PBEsol predicts that MgLaRu in P-62m has a N(E) within ~0.2 eV of E_F of 0.622 states/eV per atom, a G_H of 22.15 GPa, a Hill-averaged Young's modulus of 60.64 GPa, a second-order elastic constant C11 of 90.52 GPa, a second-order elastic constant C12 of 69.19 GPa and a second-order elastic constant C13 of 65.17 GPa.
AM05 gives a thin (001)-oriented layer of ScVSb (roughly 13 angstroms thick, using the ordered phase's crystallographic axes) a N(E) within ~0.2 eV of E_F of 0.839 states/eV per atom.
r²SCAN predicts that a (101)-oriented YbPb surface in P4/mmm (8.3 Å thick layer) (remark: doubtful) has a N(E) within ~0.2 eV of E_F of 1.752 states/eV per atom.
PBEsol predicts that a (100)-oriented HfNb3CN2 surface in Imm2 (11.0 Å thick layer) has a N(E) within ~0.2 eV of E_F of 0.516 states/eV per atom.
SOGGA gives a (100)-oriented Mg5In2Ga surface in I4/mmm (11.1 Å thick layer) (remark: doubtful) a N(E) within ~0.2 eV of E_F of 0.455 states/eV per atom.
BLYP gives a (100)-oriented TiPd2Au4 surface in C2/m (9.0 Å thick layer) a N(E) within ~0.2 eV of E_F of 0.621 states/eV per atom.
HSE06 predicts that a (100)-oriented RhCo5Ni2 surface in Pmmn (6.0 Å thick layer) (remark: doubtful: the cells may be in different spin or electronic states, so their differences needn't come from the stated change) has a N(E) within ~0.2 eV of E_F of 0.208 states/eV per atom, a spin polarization near the Fermi level of 0.47 % and a largest local magnetic moment (spin contribution) of 2.197 μ_B.
HSE06 predicts that a (11-20)-oriented V2AlC surface in R3m (8.6 Å thick layer) has a N(E) within ~0.2 eV of E_F of 0.366 states/eV per atom.